Calculated properties

formula & system & theory & remark & exit angle of the reflected Ar (from the normal) [degrees] & scattering angle of the reflected Ar (from its incident direction) [degrees] \\
\hline
rearranged form of amorphous Si3N4 with NH2 and NH & one impact of a neutral 25 eV Ar atom, incident along the normal, on a line that passes 1.12 Å from N 4.2 Å below the top and 0.41 Å from Si 5.2 Å below the top, slab at 0 K & r2SCAN molecular dynamics & not checked against measurements; one trajectory, not a mean; a learned potential made the glass & 15 & 165 \\
Cl-terminated Si(100)-(2×1) (one Cl per dimer atom) & one impact of a neutral 15 eV Ar atom, incident along the normal, aimed at a point 0.1 Å from the middle of the widest gap between the top atoms, on a line that passes 1.90 Å from Si 1.2 Å below the top and 0.15 Å from Si 2.5 Å below the top, slab at 0 K & r2SCAN molecular dynamics & not checked against measurements; one trajectory, not a mean & 1 & 179 \\